{"formula": "rutile hafnium(IV) oxide", "case": "(001) surface, film thickness 4.8 Å", "xc": "revPBE", "IP [eV]": 4.45}
{"formula": "wurtzite aluminum monophosphide", "case": "(101̄0) surface, film thickness 13.4 Å", "xc": "HSE06@PBE", "IP [eV]": 6.16}
{"formula": "Sn₂ZrS₃Se₃", "sg": "Cm, monoclinic", "case": "2D slab, 1L", "xc": "PBE0@PBE", "remark": "doubtful", "IP [eV]": 6.77}
{"formula": "SnGeTe₂", "sg": "R3m, rhombohedral", "case": "(112̄0) surface, film thickness 6.4 Å", "xc": "PBE", "IP [eV]": 4.31}
{"formula": "MgZn4S4Se", "sg": "R3m", "case": "(11-20) surface, 5.8 Å film", "xc": "r²SCAN", "IP [eV]": 6.15}
{"formula": "antifluorite dilithium selenide", "case": "(111) surface, film thickness 17.4 Å", "xc": "PBEsol+SOC", "IP [eV]": 4.39}
{"formula": "AlGaP₂", "sg": "R3m, rhombohedral", "case": "(112̄0) surface, film thickness 9.6 Å", "xc": "PBEsol", "IP [eV]": 5.54}
{"formula": "ZrGeO4", "sg": "I41/a", "case": "(001) surface, 5.3 Å film", "xc": "PBE0@PBE", "IP [eV]": 9.08}
{"formula": "alpha-caesium chloride", "case": "(110) surface, film thickness 17.3 Å", "xc": "revPBE", "IP [eV]": 5.31, "lab value": "CsCl (Pm-3m): ionisation energy = 7.71 eV (photoelectric threshold)"}
{"formula": "TiSiN2O", "sg": "Cc", "case": "(010) surface, 5.8 Å film", "xc": "TPSS", "IP [eV]": 5.21}
{"formula": "Ca2OsH6", "sg": "Fm-3m", "case": "(111) surface, 12.4 Å film", "xc": "PBEsol", "IP [eV]": 3.90}
{"formula": "SnPbO₂", "sg": "Imma, orthorhombic", "case": "(110) surface, film thickness 3.9 Å", "xc": "HSE06@PBE", "IP [eV]": 5.50}
{"formula": "Al₂InN₃", "sg": "P3m1, trigonal", "case": "(112̄0) surface, film thickness 9.8 Å", "xc": "r²SCAN", "IP [eV]": 5.31}
{"formula": "InSc₂YN₄", "sg": "I4̄m2, tetragonal", "case": "(100) surface, film thickness 11.6 Å", "xc": "PBEsol", "IP [eV]": 3.77}
{"formula": "molybdenum dioxydibromide", "sg": "Cc, monoclinic", "case": "2D slab, 2-layer", "xc": "vdW-DF2", "IP [eV]": 6.81}
{"formula": "α-quartz GeO2", "sg": "P3121", "case": "(0001) surface, 11.5 Å film", "xc": "HSE06@PBE", "IP [eV]": 9.73}